At the HSE06 (on a learned potential's structures, which DFT didn't relax again where its forces were small, with any size correction from that potential's own relaxations, and in HSE06's lattice) level, layered LiCrO2 (space group R-3m) (ion: O, by: vacancy, directions: 1) (remark: here with no correction for the supercell's size) shows a migration barrier for O by vacancies along the easiest path, by HSE06 of 1.95 eV.
According to HSE06 (on a learned potential's structures, which DFT didn't relax again where its forces were small, with any size correction from that potential's own relaxations, and in HSE06's lattice), magnesium niobate (space group I4_1/amd) (ion: O, by: vacancy, directions: 1) (remark: here with no correction for the supercell's size) has a migration barrier for O by vacancies along the easiest path, by HSE06 of 0.33 eV.
According to HSE06 (on a learned potential's structures, which DFT didn't relax again where its forces were small, with any size correction from that potential's own relaxations, and in HSE06's lattice), niobium vanadium oxide (NbVO4) (space group Pbcn) has a migration barrier for O by vacancies along the easiest path, by HSE06 of 0.90 eV.
According to a search for hops corrected in HSE06 (with a learned potential, which alone relaxed some or all structures), Cr2WO6 (space group P-31m) (ion: O, by: vacancy, directions: 1) (remark: here with no correction for the supercell's size) has a migration barrier for O by vacancies along the easiest path, by HSE06 of 1.84 eV.
According to a search for hops corrected in HSE06 (with a learned potential, which alone relaxed some or all structures), lanthanum gadolinium uranium oxide (LaGdUO6) (space group P2_1/m) (ion: O, by: vacancy, directions: 1) has a migration barrier for O by vacancies along the easiest path, by HSE06 of 0.06 eV.
At the a search for hops corrected in HSE06 (with a learned potential, which alone relaxed some or all structures) level, gadolinium titanate pyrochlore (ion: O, by: vacancy, directions: 1) (remark: here with no correction for the supercell's size) shows a migration barrier for O by vacancies along the easiest path, by HSE06 of 0.38 eV.
At the HSE06 (on a learned potential's structures, which DFT didn't relax again where its forces were small, with any size correction from that potential's own relaxations, and in HSE06's lattice) level, magnesium zirconium oxide (MgZr2O5) (space group Cmcm) (ion: O, by: vacancy, directions: 1) (remark: here with no correction for the supercell's size) shows a migration barrier for O by vacancies along the easiest path, by HSE06 of 0.54 eV.
According to a search for hops corrected in HSE06 (with a learned potential, which alone relaxed some or all structures), tungsten molybdenum oxide (WMoO6) (space group P2_1) (ion: O, by: vacancy, directions: 1) (remark: here with no correction for the supercell's size) has a migration barrier for O by vacancies along the easiest path, by HSE06 of 0.24 eV.
According to a search for hops corrected in HSE06 (with a learned potential, which alone relaxed some or all structures), cesium radium oxide (Cs2RaO2) (space group R-3m) (ion: O, by: vacancy, directions: 1) has a migration barrier for O by vacancies along the easiest path, by HSE06 of 0.38 eV.
At the a search for hops corrected in HSE06 (with a learned potential, which alone relaxed some or all structures) level, magnesium tungsten oxide (MgW6O12) (space group R-3) (ion: O, by: vacancy, directions: 1) (remark: here with no correction for the supercell's size) shows a migration barrier for O by vacancies along the easiest path, by HSE06 of 1.59 eV.
According to a search for hops corrected in HSE06 (with a learned potential, which alone relaxed some or all structures), zinc platinum oxide (ZnPtO3) (space group R-3) (ion: O, by: vacancy, directions: 1) (remark: here with no correction for the supercell's size) has a migration barrier for O by vacancies along the easiest path, by HSE06 of 1.58 eV.
At the a search for hops corrected in HSE06 (with a learned potential, which alone relaxed some or all structures) level, Mg3WO6 (space group Ia-3) (ion: O, by: vacancy, directions: 1) shows a migration barrier for O by vacancies along the easiest path, by HSE06 of 1.06 eV.
According to a search for hops corrected in HSE06 (with a learned potential, which alone relaxed some or all structures), titanium tin oxide (TiSnO4) (space group Pmma) (ion: O, by: vacancy, directions: 1) has a migration barrier for O by vacancies along the easiest path, by HSE06 of 0.10 eV.
According to a search for hops corrected in HSE06 (with a learned potential, which alone relaxed some or all structures), neodymium gallate (space group Pnma) (ion: O, by: vacancy, directions: 1) (remark: here with no correction for the supercell's size) has a migration barrier for O by vacancies along the easiest path, by HSE06 of 0.37 eV.
According to HSE06 (on a learned potential's structures, which DFT didn't relax again where its forces were small, with any size correction from that potential's own relaxations, and in HSE06's lattice), lanthanum iron indium oxide (La2FeInO6) (space group P2_1/c) (ion: O, by: vacancy, directions: 1) (remark: here with no correction for the supercell's size) has a migration barrier for O by vacancies along the easiest path, by HSE06 of 0.46 eV.
According to a search for hops corrected in HSE06 (with a learned potential, which alone relaxed some or all structures), zirconia (space group Pca2_1) (remark: here with no correction for the supercell's size) has a migration barrier for O by vacancies along the easiest path, by HSE06 of 0.64 eV.
According to a search for hops corrected in HSE06 (with a learned potential, which alone relaxed some or all structures), rock-salt nickel oxide (ion: O, by: vacancy, directions: 1) (remark: here with no correction for the supercell's size) has a migration barrier for O by vacancies along the easiest path, by HSE06 of 2.68 eV.
According to a search for hops corrected in HSE06 (with a learned potential, which alone relaxed some or all structures), lithium tungsten oxide (Li4WO5) (space group P-1) (ion: O, by: vacancy, directions: 1) (remark: here with no correction for the supercell's size) has a migration barrier for O by vacancies along the easiest path, by HSE06 of 2.37 eV.
At the HSE06 (on a learned potential's structures, which DFT didn't relax again where its forces were small, with any size correction from that potential's own relaxations, and in HSE06's lattice) level, TiO2 (space group P21/c) (ion: O, by: vacancy, directions: 1) shows a migration barrier for O by vacancies along the easiest path, by HSE06 of 1.23 eV.
At the HSE06 (on a learned potential's structures, which DFT didn't relax again where its forces were small, with any size correction from that potential's own relaxations, and in HSE06's lattice) level, copper magnesium oxide (CuMg2O3) (space group C2/m) shows a migration barrier for O by vacancies along the easiest path, by HSE06 of 1.72 eV.
At the HSE06 (on a learned potential's structures, which DFT didn't relax again where its forces were small, with any size correction from that potential's own relaxations, and in HSE06's lattice) level, calcium zinc oxide (Ca4ZnO5) (space group I4) (remark: here with no correction for the supercell's size) shows a migration barrier for O by vacancies along the easiest path, by HSE06 of 0.91 eV.
According to a search for hops corrected in HSE06 (with a learned potential, which alone relaxed some or all structures), MgAs2O6 (space group P-31m) (ion: O, by: vacancy, directions: 1) (remark: here with no correction for the supercell's size) has a migration barrier for O by vacancies along the easiest path, by HSE06 of 1.24 eV.
According to HSE06 (on a learned potential's structures, which DFT didn't relax again where its forces were small, with any size correction from that potential's own relaxations, and in HSE06's lattice), trirutile zinc tantalate (remark: here with no correction for the supercell's size) has a migration barrier for O by vacancies along the easiest path, by HSE06 of 0.87 eV.
At the a search for hops corrected in HSE06 (with a learned potential, which alone relaxed some or all structures) level, Ca2VSbO6 (space group Cmc2_1) (ion: O, by: vacancy, directions: 1) (remark: here with no correction for the supercell's size) shows a migration barrier for O by vacancies along the easiest path, by HSE06 of 0.33 eV.